Relaxed structures from a DFT study of the gas-phase silylation Ni(tmeda)Cl2 + SiH2Cl2 → Ni(SiHCl2)(tmeda)Cl + HCl; tmeda: tetramethylethylenediamine

They can include metastable forms and fragments. Learned potentials proposed many of the starting structures.

A free molecule (6 C, 3 Cl, 17 H, 2 N, 1 Ni and 1 Si atoms, singlet), relaxed in ωB97X-D3(BJ):
30
pbc="F F F"
Ni 0.47 0.29 -0.98
C 1.948 -1.657 0.597
H 2.158 -0.803 1.254
H 2.671 -1.634 -0.228
H 2.064 -2.594 1.174
N 0.591 -1.552 0.037
C 0.332 -2.698 -0.847
H 0.363 -3.648 -0.282
H 1.088 -2.712 -1.641
H -0.656 -2.586 -1.315
C -0.423 -1.472 1.1
H -0.2 -2.169 1.929
H -1.39 -1.775 0.676
C -0.498 -0.047 1.607
H 0.452 0.233 2.083
H -1.293 0.065 2.366
N -0.727 0.897 0.484
C -0.45 2.263 0.982
H -1.054 2.466 1.885
H -0.702 2.997 0.21
H 0.617 2.356 1.221
C -2.132 0.819 0.028
H -2.82 1.041 0.864
H -2.35 -0.182 -0.364
H -2.285 1.547 -0.776
Cl 1.898 -0.286 -2.473
Cl 2.041 3.343 -1.409
Si 0.582 2.101 -2.233
H 0.858 2.067 -3.68
Cl -1.153 3.329 -2.269

A free molecule (6 C, 3 Cl, 17 H, 2 N, 1 Ni and 1 Si atoms, triplet), relaxed in ωB97X-D3(BJ):
30
pbc="F F F"
Ni 0.504 0.155 -1.231
C -1.782 1.922 -0.442
H -1.588 2.481 -1.368
H -2.454 1.084 -0.665
H -2.272 2.595 0.285
N -0.507 1.416 0.091
C 0.36 2.563 0.423
H 0.526 3.158 -0.484
H -0.112 3.19 1.201
H 1.344 2.224 0.765
C -0.734 0.546 1.263
H -1.569 -0.124 1.016
H -1.029 1.144 2.145
C 0.515 -0.267 1.569
H 0.354 -0.895 2.463
H 1.356 0.404 1.792
N 0.892 -1.099 0.406
C 0.125 -2.357 0.397
H -0.95 -2.15 0.415
H 0.394 -2.977 1.271
H 0.345 -2.912 -0.524
C 2.334 -1.408 0.424
H 2.601 -1.98 1.332
H 2.581 -2.005 -0.464
H 2.913 -0.478 0.377
Cl 2.336 1.161 -1.938
Cl -0.521 -2.731 -3.224
Si -1.202 -0.926 -2.415
H -1.845 -0.255 -3.58
Cl -2.912 -1.484 -1.299

The reactants' complex (6 C, 4 Cl, 18 H, 2 N, 1 Ni and 1 Si atoms, triplet), relaxed in ωB97X-D3(BJ):
32
pbc="F F F"
Ni 0.305 1.008 0.041
C -1.555 -1.085 1.027
H -1.982 -1.071 0.019
H -1.746 -2.062 1.506
H -2.046 -0.293 1.606
N -0.105 -0.819 0.974
C 0.449 -0.87 2.341
H 1.511 -0.597 2.316
H 0.32 -1.879 2.772
H -0.076 -0.14 2.969
C 0.574 -1.811 0.112
H 0.136 -2.814 0.262
H 1.624 -1.865 0.426
C 0.489 -1.409 -1.352
H -0.563 -1.316 -1.658
H 0.96 -2.181 -1.988
N 1.127 -0.095 -1.563
C 0.761 0.446 -2.884
H 1.182 1.455 -2.987
H -0.329 0.517 -2.966
H 1.162 -0.197 -3.688
C 2.597 -0.194 -1.489
H 3.029 0.804 -1.627
H 2.918 -0.543 -0.503
H 2.971 -0.877 -2.274
Cl -1.651 1.536 -0.96
Cl 2.149 1.773 1.008
Cl -3.88 3.773 3.087
Si -2.887 2.872 1.522
H -2.805 3.87 0.452
H -3.625 1.634 1.242
Cl -1.013 2.431 2.256
